Calculated properties

Rh2Pd3(0001) surface in R-3m, 11.1 Å slab by r2SCAN+D3(BJ) -> surface formation energy 3.1 J/m2
ScCo4Sb2 in P42/mnm by BEEF-vdW -> density of states within about 0.4 eV of the Fermi energy 1.178 states/eV per atom, spin polarisation near the Fermi level -48.24 %, maximum local spin moment 1.154 μ_B
BaAuGe2(001) surface in Cmcm, 4.5 Å slab by SevenNet-0 (machine-learned potential) -> surface formation energy 0.5 J/m2
MoNiP in Pnma, molybdenum-site vanadium, substituted fraction x = 1/8 by DFT (PBEsol) -> density of states within about 0.4 eV of the Fermi energy 0.761 states/eV per atom, spin polarisation near the Fermi level 2.10 %, net magnetic moment of the simulation cell (spin only) 0.768 μ_B, maximum local spin moment 0.476 μ_B
AgCu2I4 in I-4, neutral copper antisite on the silver site (Cu(Ag)), periodic cell with 35 atoms by BLYP -> density of states within about 0.4 eV of the Fermi energy 0.770 states/eV per atom
KPbP in P63mc by DFT (PBEsol) -> polycrystalline shear modulus in the Voigt-Reuss-Hill approximation 14.90 GPa, E_VRH 37.19 GPa, c11 53.11 GPa, c12 16.26 GPa
In3GaP2Sb2(11-20) surface in R3m, 10.8 Å slab by DFT-LDA -> electron affinity 4.3 eV
Mg3Ga2Al, (010)-oriented slab, ~7 Å thick ({001} of the parent tetragonal lattice), outermost Mg replaced by Cd by HSE06 hybrid DFT -> density of states within about 0.2 eV of the Fermi energy 0.373 states/eV per atom